DFT results

crystal & system & method & remark & electron affinity [eV] \\
\hline
BiSbSTe2 & sheet, two layers, parallel, Te over Sb & HSE06 hybrid DFT & doubtful & 5.52 \\